Simulation summary

Ge₂HfN₄ (Pm, no. 6) was studied in DFT-PBEsol, where its shortest distance from N to its first shell of neighbours equals 1.833 Å and its longest distance from N to its first shell of neighbours equals 2.112 Å. Within DFT-PBE, Sc5InN6 (P2/m) is found to have a shortest distance from N to its first shell of neighbours of 2.217 Å and a longest distance from N to its first shell of neighbours of 2.348 Å.